When a Ta_Si center in Si (charge 0, spin 1/2, about D2d symmetry, nucleus: Si with 3 Si at 2.35 Å and 1 Ta at 2.51 Å, 2.51 Å from the atom with the most spin, mean of 4 alike) is calculated with HSE06 (remark: the isotropic part lacks core polarization), the ²⁹Si a_iso is 29.5 MHz and the anisotropic HF interaction constant b for ²⁹Si (defined by A∥ = a + 2b) is 0.99 MHz.